When MoCrCaO6 (space group Cm) is calculated with PET-OMat-S (machine-learned potential), the Debye temperature from elastic constants is 335.6 K.
We ran PET-MAD-S 1.6 (machine-learned potential) on antiperovskite Sr$_{3}$NSb and found that its volume per atom is 28 Å³/atom.
We ran GGA-PBEsol on the (010) surface of LaY4P5 (space group Immm) (11.4 Å film) and found that its density of states within about 0.2 eV of the Fermi energy is 0.078 states/eV per atom.
When the (100) surface of InAl4As3Sb2 (space group Imm2) (8.4 Å film) is calculated with SCAN, the conduction band minimum below the vacuum level is 4.1 eV.
We ran r²SCAN on a neutral Ga-on-Pd antisite (13-fold site) in Pd4GaAl3 (space group R3) (32-atom cell) and found that its density of states within about 0.4 eV of the Fermi energy is 0.169 states/eV per atom.
When $\mathrm{Pb_{As}}$ (4-fold site) in Ca$_{2}$Cu$_{4}$GeAs$_{3}$ (space group C222) (substitution level 1/9) is calculated with HSE, the substitution energy E$_{sub}$ is 0.9 eV.
When $\mathrm{V_{Sr}}^{0}$ (8-fold site) in Sr$_{2}$Au$_{2}$Al (space group C2/m) (30-atom supercell, elemental reference states) is calculated with r²SCAN, the defect formation energy is 1.7 eV.
When alpha-strontium metasilicate is calculated with optB88-vdW (remark: doubtful: it includes the strain energy of another functional's geometry), the ΔE$_{f}$ is -3.3 eV atom⁻¹. Experiment gives it a formation enthalpy of -371.2 kcal/mol (single crystal, 298 K).
We ran GGA-PBEsol on Na substituting for Co in L10 CoPt (space group P4/mmm) (1 in 16) and found that its density of states within about 0.4 eV of the Fermi energy is 1.125 states/eV per atom, its electron spin polarization in an energy window around E$_{F}$ is -54.21 %, its net spin magnetization integrated over the cell is 33.92 μB and its maximum spin magnetic moment on a single atom is 1.965 μB.
We ran r²SCAN on SnSi6C (space group Cm) and found that its ΔE$_{f}$ is 0.2 eV atom⁻¹.
We ran r²SCAN on the (110) surface of CaY2Ru (space group P4/mmm) (4.8 Å film) and found that its surface energy per unit area is 0.9 J/m2.
We ran r²SCAN on a neutral Mo vacancy (site 2 of 2) in TiTaMo4 (space group Cmmm) (36-atom cell) and found that its mean outward displacement of first-shell atoms from the defect site is -0.047 Å and its largest host-atom relaxation distance is 0.061 Å.
We ran GGA-PBEsol on $\mathrm{Ta_{Hf}}$ in Hf$_{2}$Cr$_{3}$Mn (space group R$\bar{3}$m) (substitution level 1/8) and found that its density of states within about 0.4 eV of the Fermi energy is 0.885 states/eV per atom.
When $\mathrm{Mn_{As}}$ (4-fold site) in Cd$_{2}$GeAs$_{4}$ (space group Pnma) (substitution level 1/16) is calculated with r²SCAN, the average distance from the dopant site to its 4 nearest neighbors is 2.615 Å and the change in cell volume per atom is -2.429 %.
When NiAsO4 (space group I41md) is calculated with PET-OMat-S (machine-learned potential), the volume per atom is 10 Å³/atom.
When nickel monosilicide (space group Pmmn) is calculated with HISS, the density of states within about 0.4 eV of the Fermi energy is 0.185 states/eV per atom.
We ran HISS on a neutral V vacancy (site 1 of 2) in Nb3WV2C6 (space group Pm) (24-atom cell) and found that its density of states within about 0.4 eV of the Fermi energy is 0.275 states/eV per atom.
When Mn$_{3}$V$_{3}$Si$_{2}$ (space group Pn$\bar{3}$m) is calculated with r2SCAN-L (remark: doubtful: it includes the strain energy of another functional's geometry), the mixing energy relative to Mn$_{3}$Si and V$_{3}$Si in the Fm$\bar{3}$m structure is 35.34 meV/atom.
We ran HSE on $\mathrm{Sr_{K}}$ in KNa$_{2}$CrO$_{4}$ (space group I$\bar{4}$2m) (substitution level 1/4) and found that its net spin magnetization integrated over the cell is 5 μB and its maximum spin magnetic moment on a single atom is 1.456 μB.
When $\mathrm{In_{Zn}}$ (site 2 of 2) in wurtzite-derived Zn$_{3}$MoN$_{4}$ (substitution level 1/12) is calculated with GGA-PBEsol, the theoretical maximum gap around the Fermi energy is 2.112 eV and the theoretical energy separation between the highest filled and lowest empty states is 0.000 eV.
We ran PBEsol+DMFT on a slab model of the (100) surface of LaCoNiAs$_{2}$ (approximately 8 Å thick, with Nd on the outermost La sites) and found that its largest long-lived d-shell local moment in the paramagnetic state is 0.467 μB, its maximum short-time (τ = 0) d-shell moment is 1.445 μB and its m*/m$_{band}$ is 1.395.
We ran GGA-PBEsol on $\mathrm{Sn_{In}}$ in ordered Sc$_{0.6}$In$_{0.2}$Ga$_{0.2}$N (space group R3m) (substitution level 1/4) and found that its theoretical maximum gap around the Fermi energy is 0.487 eV and its theoretical energy separation between the highest filled and lowest empty states is 0.000 eV.
When TaW$_{3}$Mo$_{8}$(001) (space group Immm) (slab thickness = 14.2 Å) is calculated with EAM (force field), the surface energy per unit area is 2.4 J/m2.
We ran GGA-PBEsol on $\mathrm{Al_{Mg}}$ in Mg$_{2}$In$_{9}$Sn (space group P4/mmm) (substitution level 1/4) and found that its substitution energy E$_{sub}$ is 0.7 eV.